Compound & Symmetry & Theory & Lowest antisite pair formation energy [eV] \\
\hline
Ca2ZnP2 & Cmc21 & r²SCAN & 2.48 \\